r2SCAN ΔSCF predicts that a Zn atom (with a share of the trapped electrons; neighbours O at 1.94 and 2.06 Å; nearest metal Zn at 2.43 Å; 2.04 Å from the defect) at interstitial H (charge -1; as a hydroxyl; nearest metals Zn at 2.0 Å, Zn at 2.3 Å, Zn at 2.5 Å, Zn at 2.5 Å and Zn at 2.8 Å) in amorphous In-Zn-O with In:Zn = 1:5 (remark: not checked against measurements; a learned potential made the glass; it may ionize in a larger cell; metals trap two of the electrons, and in HSE06 such forms are almost never as stable as charge +1; without the cell's charged background, about 0.2 eV higher per unit of positive charge) has a Zn 2p core-level binding energy shift relative to the Zn average in the defect-free film of 0.48 eV.
HSE06 ΔSCF on r2SCAN geometries gives a Zn atom (neighbours O at 1.90, 1.97 and 1.99 Å; H at 1.66 Å; nearest metal Zn at 2.63 Å; 1.66 Å from the defect) at an O vacancy holding one H (charge +1; as H on metal; the missing O was bonded to 2 In and 2 Zn; nearest metals Zn at 1.8 Å, In at 2.2 Å, In at 2.2 Å, Zn at 2.9 Å and Zn at 3.5 Å) in non-crystalline In–Ga–Zn oxide with [In]:[Ga]:[Zn] = 5:1:3 (remark: not checked against measurements; a learned potential made the glass; without the cell's charged background, about 0.2 eV higher per unit of positive charge) a Zn 2p core-level binding energy shift relative to the Zn average in the defect-free film of 0.42 eV.
HSE06 ΔSCF on r2SCAN geometries gives the V_S–V_Zn pair in cubic zinc monosulfide (charge -2, atom: Zn with 4 S at 2.26 to 2.38 Å, 3.7 Å from the defect) (remark: such values missed their lab check, which had only other elements) a ΔE_B(Zn 2p) relative to the perfect crystal of -0.93 eV.
LAK ΔSCF on r2SCAN geometries predicts that a Zn atom (with a share of the trapped electrons; neighbours O at 1.94, 1.98 and 2.02 Å; nearest metal Zn at 2.42 Å; 2.9 Å from the defect) at an O vacancy holding one H (charge -1; as H on metal; the missing O was bonded to 3 In and 2 Zn; nearest metals In at 1.8 Å, Zn at 2.1 Å, In at 2.3 Å, In at 2.8 Å and Zn at 2.9 Å) in amorphous In-Zn-O with In:Zn = 1:2 (remark: not checked against measurements; a learned potential made the glass; it may ionize in a larger cell; metals trap two of the electrons, and in HSE06 such forms are almost never as stable as charge +1; without the cell's charged background, about 0.2 eV higher per unit of positive charge) has a Zn 2p core-level binding energy shift relative to the Zn average in the defect-free film of -0.15 eV.
PBEsol ΔSCF on HSE06 geometries gives a Zn atom (bonded to 1 H at 1.63 Å and 3 O at 1.97 to 2.03 Å; bonded to the added H; 5.9 Å into the amorphous InGaZnO4 from the interface) at an O vacancy with added 2 H (charge +2; 6.8 Å into the amorphous InGaZnO4 from the interface) in a stack of amorphous Al2O3 on amorphous InGaZnO4 (remark: atoms' shifts narrowly missed their lab check; one small model of the interface; includes a wider rearrangement of the stack; atoms move off their sites) a Zn 2p CLS vs. the same atom with the defect absent of 0.47 eV, a Zn 2p initial-state shift referenced to the same atom without the defect of 0.90 eV and a final-state contribution to the Zn 2p core-level shift relative to the same atom without the defect of -0.43 eV.
r2SCAN ΔSCF gives the nearest metal to an H on metal at an O vacancy holding one H (charge +1) in non-crystalline In–Ga–Zn oxide with [In]:[Ga]:[Zn] = 3:1:2 (remark: not checked against measurements; a learned potential made the glass; without the cell's charged background, about 0.2 eV higher per unit of positive charge; some sites include a lasting rearrangement of the glass) a Zn 2p XPS binding-energy shift from the element's average in the defect-free film (mean over 9 Zn-occupied sites) of 0.30 eV, a minimum Zn 2p core-level binding-energy shift over 9 Zn sites (relative to the Zn mean in the defect-free film) of 0.00 eV and a Zn 2p BE shift vs. the defect-free film's Zn mean (highest of 9 sites occupied by Zn) of 0.55 eV.
r2SCAN ΔSCF predicts that the Ga_In–Zn_In pair in bixbyite diindium trioxide (charge -1, on the In site with 6 O at 2.18 Å and the In site with 6 O at 2.13 to 2.23 Å, atom: Zn with 6 O at 2.07 to 2.30 Å, part of the defect) (remark: such values missed their lab check, which had only other elements) has a Zn 2p XPS chemical shift vs. Zn on the In site (q = -1) of 0.11 eV, an initial-state contribution to the Zn 2p core-level shift relative to substitutional Zn on the In site in charge state -1 of 0.12 eV and a final-state component of the Zn 2p CLS (vs. Zn_In with q = -1) of -0.01 eV.
HSE06 ΔSCF on r2SCAN geometries gives a Zn atom (neighbours O at 1.99, 2.01 and 2.03 Å; H at 1.66 Å; nearest metal Zn at 2.77 Å; 1.66 Å from the defect) at an O vacancy with one H 4.1 Å away (charge -1; as H on metal; the missing O was bonded to 2 In and 2 Zn; the metals nearest to the vacant site are Zn at 1.6 Å, In at 1.8 Å, In at 2.5 Å, In at 3.1 Å and Zn at 3.3 Å) in amorphous In-Zn-O with In:Zn = 1:1 (remark: not checked against measurements; a learned potential made the glass; metals trap two of the electrons, and in HSE06 such forms are almost never as stable as charge +1; without the cell's charged background, about 0.2 eV higher per unit of positive charge) a Zn 2p core-level binding energy shift relative to the Zn average in the defect-free film of 0.35 eV.
r2SCAN ΔSCF predicts that a Zn atom (with a share of the trapped electrons; neighbours O at 2.01, 2.05 and 2.09 Å; nearest metal In at 2.77 Å; 3.52 Å from the defect) at interstitial H (charge -1; as a hydroxyl; nearest metals Zn at 2.5 Å, In at 2.5 Å, Zn at 2.5 Å, Zn at 2.6 Å and In at 2.7 Å) in non-crystalline In–Ga–Zn oxide with [In]:[Ga]:[Zn] = 2:1:3 (remark: not checked against measurements; a learned potential made the glass; it may ionize in a larger cell; metals trap two of the electrons, and in HSE06 such forms are almost never as stable as charge +1; without the cell's charged background, about 0.2 eV higher per unit of positive charge) has a Zn 2p core-level binding energy shift relative to the Zn average in the defect-free film of -0.36 eV.
HSE06 ΔSCF on r2SCAN geometries predicts that a Zn atom (neighbours O at 1.96, 2.04 and 2.35 Å; H at 1.60 Å; nearest metal Ga at 2.64 Å; 1.6 Å from the defect) at an O vacancy with one H 2.2 Å away (charge -1; as H on metal; the missing O was bonded to 1 Ga and 3 Zn; the metals nearest to the vacant site are Ga at 1.5 Å, Zn at 1.7 Å, Zn at 1.8 Å, Zn at 2.0 Å and Ga at 3.3 Å) in amorphous Ga-Zn oxide (Ga:Zn = 1:1) (remark: not checked against measurements; a learned potential made the glass; metals trap two of the electrons; without the cell's charged background, about 0.2 eV higher per unit of positive charge) has a Zn 2p core-level binding energy shift relative to the Zn average in the defect-free film of 0.53 eV.
r2SCAN ΔSCF predicts that a Zn atom (neighbours O at 1.97, 1.99 and 2.00 Å; H at 1.58 Å; nearest metal Zn at 2.91 Å; 1.58 Å from the defect) at an O vacancy holding one H (charge -1; as H on metal; the missing O was bonded to 1 In, 1 Ga and 2 Zn; nearest metals In at 1.7 Å, Zn at 2.1 Å, Zn at 2.2 Å, Ga at 2.6 Å and Ga at 3.5 Å) in non-crystalline In–Ga–Zn oxide with [In]:[Ga]:[Zn] = 1:1:2 (remark: not checked against measurements; a learned potential made the glass; metals trap two of the electrons, and in HSE06 such forms are almost never as stable as charge +1; without the cell's charged background, about 0.2 eV higher per unit of positive charge) has a Zn 2p core-level binding energy shift relative to the Zn average in the defect-free film of 0.33 eV.
r2SCAN ΔSCF gives a Zn atom (with a share of the trapped electrons; neighbours O at 1.92, 1.97 and 2.11 Å; nearest metal Zn at 2.38 Å; 1.75 Å from the defect) at an O vacancy (charge 0; the missing O was bonded to 4 Zn; nearest metals Zn at 1.6 Å, Zn at 1.7 Å, Zn at 1.9 Å, Zn at 2.4 Å and Zn at 3.1 Å) in amorphous Ga-Zn oxide (Ga:Zn = 1:5) (remark: not checked against measurements; a learned potential made the glass) a Zn 2p core-level binding energy shift relative to the Zn average in the defect-free film of -0.63 eV.
LAK ΔSCF on r2SCAN geometries predicts that a metal with a share of the trapped electrons at an O vacancy (charge 0) in non-crystalline In–Ga–Zn oxide with [In]:[Ga]:[Zn] = 3:2:1 (remark: not checked against measurements; a learned potential made the glass) has a Zn 2p XPS binding-energy shift from the element's average in the defect-free film (mean over 5 Zn-occupied sites) of 0.10 eV, a minimum Zn 2p core-level binding-energy shift over 5 Zn sites (relative to the Zn mean in the defect-free film) of -0.23 eV, a Zn 2p BE shift vs. the defect-free film's Zn mean (highest of 5 sites occupied by Zn) of 0.41 eV and a 1σ of the Zn 2p CLS (N = 5 sites with Zn as that atom) of 0.26 eV.
LAK ΔSCF on r2SCAN geometries gives a Zn atom (neighbours O at 1.93, 1.93, 1.96 and 2.08 Å; nearest metal In at 2.95 Å; 2.21 Å from the defect) at an O vacancy (charge +2; the missing O was bonded to 3 In and 1 Zn; nearest metals In at 2.0 Å, Zn at 2.2 Å, In at 2.2 Å, In at 2.9 Å and Zn at 3.1 Å) in non-crystalline In–Ga–Zn oxide with [In]:[Ga]:[Zn] = 10:1:1 (remark: not checked against measurements; a learned potential made the glass; includes a lasting rearrangement of the glass; without the cell's charged background, about 0.2 eV higher per unit of positive charge) a Zn 2p core-level binding energy shift relative to the Zn average in the defect-free film of 0.26 eV.
r2SCAN ΔSCF gives the nearest metal to an H on metal at an O vacancy holding two H (charge 0) in non-crystalline In–Ga–Zn oxide with [In]:[Ga]:[Zn] = 1:3:6 (remark: not checked against measurements; a learned potential made the glass) a Zn 2p XPS binding-energy shift from the element's average in the defect-free film (mean over 7 Zn-occupied sites) of 0.46 eV, a minimum Zn 2p core-level binding-energy shift over 7 Zn sites (relative to the Zn mean in the defect-free film) of 0.16 eV, a Zn 2p BE shift vs. the defect-free film's Zn mean (highest of 7 sites occupied by Zn) of 0.87 eV and a 1σ of the Zn 2p CLS (N = 7 sites with Zn as that atom) of 0.28 eV.
LAK ΔSCF on r2SCAN geometries predicts that a Zn atom (neighbours O at 1.91, 1.99 and 2.00 Å; H at 1.62 Å; nearest metal In at 3.01 Å; 1.62 Å from the defect) at an O vacancy with one H 3.9 Å away (charge -1; as H on metal; the missing O was bonded to 2 In and 1 Zn; the metals nearest to the vacant site are Ga at 1.1 Å, Zn at 1.8 Å, Zn at 2.0 Å, In at 3.3 Å and Zn at 3.4 Å) in non-crystalline In–Ga–Zn oxide with [In]:[Ga]:[Zn] = 3:1:1 (remark: not checked against measurements; a learned potential made the glass; it may ionize in a larger cell; metals trap two of the electrons, and in HSE06 such forms are almost never as stable as charge +1; without the cell's charged background, about 0.2 eV higher per unit of positive charge) has a Zn 2p core-level binding energy shift relative to the Zn average in the defect-free film of -0.08 eV.
r2SCAN ΔSCF predicts that a Zn atom (neighbours O at 1.93, 1.95 and 2.02 Å; H at 1.66 Å; nearest metal Zn at 2.92 Å; 1.66 Å from the defect) at an O vacancy holding one H (charge -1; as H on metal; the missing O was bonded to 1 Ga and 2 Zn; nearest metals Zn at 1.4 Å, Ga at 1.6 Å, Zn at 2.3 Å, Zn at 3.2 Å and Zn at 3.3 Å) in amorphous Ga-Zn-O with Ga:Zn = 1:2 (remark: not checked against measurements; a learned potential made the glass; metals trap two of the electrons, and in HSE06 such forms are almost never as stable as charge +1; without the cell's charged background, about 0.2 eV higher per unit of positive charge) has a Zn 2p core-level binding energy shift relative to the Zn average in the defect-free film of -0.13 eV.
r2SCAN ΔSCF gives a Zn atom (neighbours O at 1.93, 1.94, 2.00 and 2.00 Å; nearest metal Ga at 3.00 Å) in amorphous In-Ga-Zn oxide (In:Ga:Zn = 1:4:1) (defect-free, quenched sample 4) (remark: not checked against measurements; a learned potential made the glass) a Zn 2p core-level binding energy shift relative to the Zn average in the defect-free film of -0.29 eV.
HSE06 ΔSCF on r2SCAN geometries predicts that the Zn_Ga–H_i pair in zinc-blende gallium monophosphide (F-43m, cubic) (charge 0, atom: Zn with 1 H at 1.89 Å and 3 P at 2.29 Å, part of the defect) (remark: such values missed their lab check, which had only other elements; one k-point can split like atoms by about 0.3 eV) has a Zn 2p XPS chemical shift vs. Zn on the Ga site (q = -1) of 0.97 eV.
HSE06 ΔSCF on r2SCAN geometries gives a Zn atom (neighbours O at 1.90, 2.01 and 2.05 Å; H at 1.62 Å; nearest metal Zn at 2.97 Å; 1.62 Å from the defect) at an O vacancy holding one H (charge -1; as H on metal; the missing O was bonded to 2 In and 1 Zn; nearest metals Zn at 1.9 Å, In at 2.1 Å, In at 2.2 Å, Zn at 2.6 Å and Zn at 2.9 Å) in amorphous In-Zn-O with In:Zn = 1:3 (remark: not checked against measurements; a learned potential made the glass; it may ionize in a larger cell; metals trap two of the electrons, and in HSE06 such forms are almost never as stable as charge +1; without the cell's charged background, about 0.2 eV higher per unit of positive charge) a Zn 2p core-level binding energy shift relative to the Zn average in the defect-free film of -0.09 eV.
PBEsol ΔSCF on HSE06 geometries predicts that a Zn atom (bonded to 2 O at 1.96 to 2.09 Å and 1 Ga at 2.38 Å; 1.7 Å from the defect's centre; 0.1 Å into the amorphous Al2O3 from the interface) at an O vacancy (charge 0; 1.0 Å into the amorphous InGaZn4O7 from the interface) in a stack of amorphous Al2O3 on an amorphous InGaZn4O7 substrate (remark: atoms' shifts narrowly missed their lab check; one small model of the interface; includes a wider rearrangement of the stack; atoms move off their sites) has a Zn 2p CLS vs. the same atom with the defect absent of 0.27 eV, a Zn 2p initial-state shift referenced to the same atom without the defect of 0.83 eV and a final-state contribution to the Zn 2p core-level shift relative to the same atom without the defect of -0.56 eV.